formula & space group & system & functional & remark & result \\
\hline
InGaZnO$_4$ (amorphous, low density, 4.75 g/cm³) & - & O atom (bonded to 1 In and 2 Ga; 2.74 Å from the defect) at interstitial H (charge -1; as a hydroxyl; nearest metals Zn at 2.5 Å, In at 2.6 Å, Zn at 2.6 Å, In at 3.0 Å and Zn at 3.0 Å) & LAK on r2SCAN geometries & such values missed their lab check; a learned potential made the glass; it may ionize in a larger cell; metals trap two of the electrons, and in HSE06 such forms are almost never as stable as charge +1 & nuclear quadrupole coupling constant C_Q of ¹⁷O 4.34 MHz \\
bare C54-TiSi2(001) & - & O atom (bonded to H and C, and to Ti of the surface) of intact adsorbed MeOH, coverage 0.64 per nm² & RPBE ΔSCF on r2SCAN+rVV10 geometries & its lab check passed, but had no case like this; the thin slab distorts; the surface is metastable, as it has a lower form & O 1s core-level binding energy relative to E$_F$ (calibrated against one experimental peak) 534.20 eV \\
atomic O adsorbed on GaN(0001), with H on three in four of the top Ga atoms & - & coverage 0.95 per nm² & HSE06-D3//r2SCAN+rVV10 & not checked against measurements; the slab has an unscreened polarization field; at best metastable, as a reacted form is lower in r2SCAN+rVV10; a bond of the surface opens & adsorption energy E$_{ads}$ (negative = exothermic) -1.85 eV; adsorption energy referenced to half a gas-phase O$_2$ molecule 0.86 eV \\
the gas-phase dissociation SnMe2F2⁺ → SnMe2F + F⁺ & - & - & ωB97M-V//ωB97X-D3(BJ) & not checked against measurements & D(0 K) 12.47 eV \\
amorphous SiO$_2$ network & - & reaction Si-O + NH3 → Si-NH2 + H-O of one molecule with one Si-O bond, pristine network before the molecule arrives, at one representative 1.63 Å bond from the attacked Si in its SiO4 unit to the leaving O, which bridges 2 Si at 126° & r2SCAN+rVV10 & a learned potential made the glass & Bader charge on Si at the site of attack 3.26 e; net Bader charge on the departing O -1.63 e \\
ZrO2 & P42/nmc & Pt on Zr's site & DFT-r2SCAN & - & minimum Pt–O interatomic distance in charge state +5 1.89 Å; off-centre displacement of the Pt atom at charge +5 0.34 Å; minimum Pt–O interatomic distance in charge state +4 1.90 Å; off-centre displacement of the Pt atom at charge +4 0.30 Å; minimum Pt–O interatomic distance in charge state +3 1.90 Å; off-centre displacement of the Pt atom at charge +3 0.30 Å \\
cobalt monosilicide (CoSi) & P2$_1$3, #198 & $\mathrm{Si_{i}}$ & RPBE & the same calculation in r2SCAN missed its lab check on diffusion in compounds; its lowest form is Si on Co's site plus Co interstitial & E$_{mig}$ 0.69 eV; E$_a$ of diffusion including the defect formation energy, stoichiometric compound at 300 °C 6.51 eV; migration energy referenced to the lowest-energy metastable state on the migration path 0.16 eV; E$_{TS}$ with the unreconstructed defect as the energy zero 0.17 eV \\
isolated neutral Na–Si atom pair & - & lowest electronic state found, relative to the separated-atom limit & scalar-relativistic MP2 & not checked against measurements & interaction energy ΔE$_{int}$ at 0.8 Å 94.60 eV; interaction energy ΔE$_{int}$ at 0.9 Å 58.66 eV; interaction energy ΔE$_{int}$ at 1 Å 38.11 eV; interaction energy ΔE$_{int}$ at 1.1 Å 25.91 eV; interaction energy ΔE$_{int}$ at 1.2 Å 18.30 eV; interaction energy ΔE$_{int}$ at 1.3 Å 13.29 eV \\